First-principles data

r2SCAN+rVV10 gives a C12H8FeN10(100) slab (space group C2/m, monoclinic) (H-terminated, with H, C, C, CH, N and C beneath) an outward displacement of the outermost H atoms relative to the slab centre of -0.14 Å.
r2SCAN+rVV10 predicts that a Ca1 F6 Sn2(010) slab (space group P-1, triclinic) (F-terminated, with SnF beneath) has an outward displacement of the outermost F atoms relative to the slab centre of -0.01 Å.
DFT-r2SCAN gives a Co1 P1 Zr1(001) slab (space group Pnma, orthorhombic) (Co-terminated, with P beneath) an outward displacement of the outermost Co atoms relative to the slab centre of -0.34 Å.
DFT-r2SCAN predicts that an Ir1 Si1 Tb1(101) slab (space group Pnma, orthorhombic) (Tb2Si-terminated, with Ir beneath) has an outward displacement of the outermost Si atoms relative to the slab centre of -0.12 Å and an outward displacement of the outermost Tb atoms relative to the slab centre of 0.01 Å.
DFT-r2SCAN gives a N6 Ta3 Y1(10-1) slab (space group P21/m, monoclinic) (N-terminated, with Ta beneath) an outward displacement of the outermost N atoms relative to the slab centre of -0.27 Å.
r2SCAN+rVV10 gives the (001) surface of stannite Ag2CdGeSe4 (space group I-42m) (ending in half a plane of Ag over 2 Se) an outward displacement of the outermost Ag atoms relative to the slab centre of -1.29 Å.
DFT-r2SCAN gives the (112) surface of SrAgAsO4 (space group Cmcm) (ending in O over O) an outward displacement of the outermost O atoms relative to the slab centre of -0.74 Å.
DFT-r2SCAN gives a Mg3 O6 W1(01-12) slab (space group R-3, rhombohedral) (MgO2-terminated, with Mg beneath) an outward displacement of the outermost Mg atoms relative to the slab centre of -0.38 Å and an outward displacement of the outermost O atoms relative to the slab centre of -0.08 Å.
DFT-r2SCAN gives the (100) surface of ScHfCoIr (space group F-43m) (ending in half a plane of CoIr over ScHf) an outward displacement of the outermost Co atoms relative to the slab centre of -0.32 Å and an outward displacement of the outermost Ir atoms relative to the slab centre of -0.31 Å.
r2SCAN+rVV10 gives an As1 Br3 Ca3(110) slab (space group Pm-3m, cubic) (terminated by a half-occupied layer of Ca2Br2, with CaAsBr beneath) an outward displacement of the outermost Ca atoms relative to the slab centre of -0.30 Å and an outward displacement of the outermost Br atoms relative to the slab centre of 0.28 Å.
DFT-r2SCAN gives the (110) surface of TaW3 (space group Fm-3m) (ending in TaW3 over TaW3) an outward displacement of the outermost W atoms relative to the slab centre of -0.08 Å and an outward displacement of the outermost Ta atoms relative to the slab centre of 0.02 Å.
DFT-r2SCAN predicts that the (100) surface of Sr2ZnAsN (space group P21/m) (ending in SrN over Sr) has an outward displacement of the outermost Sr atoms relative to the slab centre of -0.06 Å and an outward displacement of the outermost N atoms relative to the slab centre of -0.06 Å.
r2SCAN+rVV10 predicts that the (011) surface plane of PBr7 (tetrabromophosphonium tribromide) (space group Pnma, orthorhombic) (Br-terminated, with 2 Br beneath) has an outward displacement of the outermost Br atoms relative to the slab centre of -0.37 Å.
DFT-r2SCAN predicts that the (100) surface of Y5Al4 (space group C2/m) (ending in Y over Al) has an outward displacement of the outermost Y atoms relative to the slab centre of -0.14 Å.
r2SCAN+U predicts that a double perovskite Y2CoRuO6(010) slab (terminated by a half-occupied layer of O, with a half-occupied layer of O and Y beneath) has an outward displacement of the outermost O atoms relative to the slab centre of -0.24 Å.
r2SCAN+rVV10 gives an ordered Hg0.25Zn0.75Te(110) slab (space group Pmn21, orthorhombic) (ZnTe-terminated, with Te beneath) an outward displacement of the outermost Zn atoms relative to the slab centre of -0.64 Å and an outward displacement of the outermost Te atoms relative to the slab centre of 0.14 Å.